When adsorbed TiI₄ on the clean (001) surface of C54-TiSi₂ (molecular adsorption, coverage 0.64 nm⁻²) is calculated with optB88-vdW (remark: not checked against measurements; partly dissociated, with a bond stretched by over 18%; the thin slab distorts; the surface is metastable, as it has a lower form), the energy of adsorption, negative when adsorption is favorable is -5.12 eV.

When the band of the rock of CH3 bonded to Si (mixed with the antisymmetric Si-C stretch of CH3 bonded to Si; the 2nd highest in wavenumber of 3 such; 2 modes per cell) at the reacting site after the step O-H* + SiMe3(NMe2) → O-SiMe3* + HNMe2 on hydroxylated bixbyite In₂O₃(111) slab carrying 3.4 bridge-bonded OH per nm² (simulation cell of 1.8 nm²) is calculated with r²SCAN+rVV10 (remark: such values missed their lab check in r2SCAN+rVV10; noisy force constants; the product may have lower forms), the harmonic frequency ω of the band's lowest-frequency mode is 730 cm-1 and the harmonic wavenumber of the highest mode in the band is 760 cm-1.

When the gas-phase dissociative ionization e⁻ + CH2FCHF → CHF=CHF + H⁺ + 2 e⁻ (parent molecule: 1,2-difluoroethyl radical) is calculated with PBE0-D3(BJ)//ωB97X-D3(BJ) (remark: not checked against measurements), the thermochemical threshold at 0 K is 15.33 eV.

We ran r²SCAN+rVV10 on a freestanding polar orthorhombic (Pmn2_1) HfO₂ (110) slab with 8 cation layers (indices defined for lattice constants 3.4, 5.1, 3.8 Å, nothing adsorbed) (remark: not checked against measurements) and found that its in-plane surface stress τ in the direction of the 7.23 Å cell vector (positive in tension) is 5.08 N/m, its surface stress perpendicular to the 7.23 Å cell edge (tensile positive) is 4.34 N/m and its magnitude of the shear component of the surface stress along the 7.23 Å axis is 0.71 N/m.

When a vacuum-separated Hf₀.₅Zr₀.₅O₂ (001) slab containing 6 cation planes and constructed from the non-centrosymmetric orthorhombic structure (space group Pca2_1) (polar axis c, Hf and Zr in alternate planes, with 2 × (OH⁻ added on the positive face and H⁺ added on the negative face) per 26 Å² cell, faces named by its polarization as cut) is calculated with HSE06 on r²SCAN+rVV10 geometries (remark: not checked against measurements; the film left that phase as it relaxed, and what it became depends on the search; rough, as the bare film leaves this phase), the E(products) − E(reactants) per pair of charges put on the faces when the bare slab takes up H₂O is -1.990 eV.

We ran rev-vdW-DF2 on the elementary step Al(CH₃)Cl₂* → Al(CH₃)Cl* + Cl* at the Al/Ir-terminated (110) surface of IrAl (remark: this method missed its lab check) and found that its activation energy from the adsorbed reactant is 0.24 eV and its ETS − E(gas-phase reactant) is -1.70 eV.

When V_O + H near the interface of a-SiO₂ on a-InGaZnO₄ (model 2) (3.2 Å deep in a-InGaZnO₄, measured from interface 1) is calculated with DFT-HSE06 (remark: one site in one model; a nearby site is lower; a lower state of another sort isn't counted; a lower structure may be missing; the passivant doesn't stay bonded at the defect; includes a wider rearrangement of the stack; an unsure charge correction; not checked against measurements), the ΔE_pass relative to H₂ molecules, EF at mid-gap of a-InGaZnO₄ (negative = exothermic) is -3.36 eV.

When an O atom (bonded to 1 Ga and 3 Zn; 3.09 Å from the defect) at interstitial H (charge +1; as a hydroxyl; nearest metals Zn at 2.3 Å, Ga at 2.4 Å, Ga at 2.7 Å, Zn at 2.8 Å and Zn at 3.2 Å) in amorphous In-Ga-Zn-O (In:Ga:Zn = 1:1:4) is calculated with DFT-r2SCAN (remark: such values missed their lab check; a learned potential made the glass; includes a lasting rearrangement of the glass), the C_Q (e²qQ/h) of ¹⁷O is -2.54 MHz and the electric-field-gradient (EFG) asymmetry η is 0.16.

We ran optB88-vdW//rev-vdW-DF2 on CCHC adsorbed on Ru(0001) already carrying 3.9 CN adsorbates per square nanometre (A = 1.02 nm²) (remark: the same calculation in rev-vdW-DF2 missed its lab check on clean surfaces; the layer rearranges into a higher form than its reference, and a lower one may exist) and found that its E_f (vs. CH₄(g), H₂(g)) is 3.82 eV and its change in adsorption energy relative to the clean surface (positive = weaker binding) is 0.40 eV.

When the gas-phase ion-pair formation e⁻ + InMe2(vinyl) → InMe(vinyl)⁺ + CH3⁻ + e⁻ is calculated with ωB97M-V//ωB97X-D3(BJ) (remark: not checked against measurements), the thermochemical threshold at 0 K is 8.59 eV.

We ran RPBE on a substitutional Sn impurity at the Cu site in theta-CuAl₂ (I4/mcm, no. 140) (remark: not checked against measurements) and found that its lowest principal elastic dipole moment (positive sign: defect expands the lattice) is 10.3 eV, its intermediate eigenvalue of the elastic dipole tensor (positive for lattice expansion) is 10.3 eV and its P1 (elastic dipole principal values ordered P1 ≥ P2 ≥ P3, positive for dilatation of the crystal) is 15.4 eV.

We ran PBEsol on HSE06 geometries on a complex of a N vacancy and a substitutional Fe impurity at the Ga site in GaN (charge +3, spin 5/2, about C3v symmetry, nucleus: Ga with 4 N at 1.94 to 1.96 Å, 4.11 Å from the atom with the most spin, mean of 3 alike) (remark: the isotropic part lacks core polarization) and found that its A_iso(⁶⁹Ga) is -0.64 MHz and its Ga-69 dipolar hyperfine constant A_dip (A∥ = A_iso + 2A_dip) is 0.26 MHz.

We ran rev-vdW-DF2 on Cu in place of one Ta atom 2.2 Å below the Ta(110) surface and found that its vertical offset of Cu above the highest atoms of the clean substrate is -2.40 angstrom, its off-site relaxation distance of copper is 0.15 angstrom, its shortest Cu–Ta distance is 2.75 angstrom, its AIM atomic charge q_Cu is -0.64 e and its largest host-lattice atomic displacement u_max is 0.14 angstrom.

When an O atom (bonded to 2 In and 2 Zn at 1.98 to 2.24 Å) in amorphous In-Ga-Zn-O (In:Ga:Zn = 1:1:2) (non-defective cell, melt-quench realization 6) is calculated with HSE06 on r²SCAN geometries (remark: such values missed their lab check; a learned potential made the glass), the C_Q (e²qQ/h) of ¹⁷O is 4.02 MHz.

We ran RPBE//r²SCAN+rVV10 on the reaction AsH3(g) + H* → AsH2* + H2(g) (exchange with a surface group; the two bonds swap partners) at a surface Si atom on H-terminated Si(111) (simulation cell of area 1.15 nm²) (remark: not checked against measurements) and found that its reactant adsorption energy (negative if bound) is 0.08 eV, its reaction energy after byproduct desorption, relative to the separated reactants is -0.14 eV, its E(adsorbed products before desorption) − E(separated reactants) is -0.12 eV and its gaseous product desorption energy is -0.02 eV.

When randomly distributed substitutional P on Si sites in CoSi (P2₁3, no. 198) (c = 12.0/100 per lattice site, or 24% relative to Si sites only) is calculated with r²SCAN on PBEsol geometries, the density of states at the Fermi level is 0.50 states/(eV atom).

When the transition state of the gas-phase reaction HF + cyclo[OSiH2OSiH2OSiH2OSiH2] → HOSiH2OSiH2OSiH2OSiH2F (singlet path; second reactant: a molecular model of a siloxane ring of four Si; surface modeled: silica) is calculated with ωB97X-D3(BJ), the unsigned imaginary frequency νi is 646 cm-1 and the Σq_Hirshfeld (atoms of reactant 1) is -0.06 e.

We ran optB86b-vdW on r²SCAN geometries on Al migration by the vacancy mechanism in NbC (Fm-3m) (on Nb's site, paired with a vacancy of Nb) (remark: not checked against measurements) and found that its impurity–vacancy binding energy (positive if attractive) is -0.06 eV.

When a substitutional Sb impurity at the Si site in alpha-quartz SiO₂ (P3₂21, no. 154) (most stable configuration of each charge state) is calculated with DD-r²SCAN (remark: not checked against measurements), the (+/0) thermodynamic transition level above the valence band edge is 5.44 eV, the pressure coefficient of the (+1/0) transition level relative to the valence band maximum is 82 meV/GPa and the linear pressure coefficient of E_CBM − ε(+1/0) is 46 meV/GPa.

We ran r²SCAN+rVV10 on a single layer of SnS-type SnSe (fixed-cell homogeneous polarization reversal path at a biaxial strain of -1%) (remark: not checked against measurements) and found that its transition barrier between opposite polarization states is 51.62 meV per 4-atom cell.

We ran scalar-relativistic r²SCAN on a pair of neutral Ge and Se atoms in vacuum (for the lowest state found, signed by the polarity of the selenium end) and found that its electric dipole moment at an internuclear distance of 0.6 Å is 0.95 D, its electric dipole moment at an internuclear distance of 0.7 Å is 0.67 D, its electric dipole moment at an internuclear distance of 0.8 Å is 0.86 D, its electric dipole moment at an internuclear distance of 0.9 Å is 1.08 D, its electric dipole moment at an internuclear distance of 1 Å is 1.22 D and its electric dipole moment at an internuclear distance of 1.1 Å is 1.28 D.

When a Zn atom (bonded to 4 O; 3.79 Å from the defect) at interstitial H (charge -1; as a hydroxyl; nearest metals Zn at 2.5 Å, Zn at 2.5 Å, Zn at 3.2 Å, Ga at 3.6 Å and In at 3.6 Å) in low-density a-InGaZnO₄ (ρ = 4.75 g/cm³) is calculated with HSE06 on r²SCAN geometries (remark: such values missed their lab check; a learned potential made the glass; metals trap two of the electrons, and in HSE06 such forms are almost never as stable as charge +1), the nuclear quadrupole coupling constant C_Q of ⁶⁷Zn is -26.9 MHz.

We ran PBE0-D3(BJ)/SMD//B3LYP-D4 on the aqueous Si(OH)₃-OSi(OH)₃ + HF + H₃O⁺ reaction (Si–O cleavage, SiO₂ cluster model) (extra explicit H2O: 3, etchant: 1 mol/L, preassociated, mechanism: associative, path: alternative to lowest found) (remark: this method missed its lab check) and found that its Gibbs free energy barrier at 25 °C (largest rise from the reactants or any preceding minimum) is 58.2 kJ/mol.

We ran DFT-HSE06 on a complex of an O vacancy and a substitutional C impurity at the N site in Si₂N₂O (Cmc2₁, no. 36) (charge +2, spin 1/2, about C1 symmetry, nucleus: Si with 1 O at 1.62 Å, 2 N at 1.72 Å and 1 C at 1.81 Å, 1.81 Å from the atom with the most spin) (remark: the isotropic part lacks core polarization) and found that its isotropic part of the ²⁹Si hyperfine tensor is 35.7 MHz and its ²⁹Si dipolar hyperfine coupling T (A∥ = a_iso + 2T) is -1.01 MHz.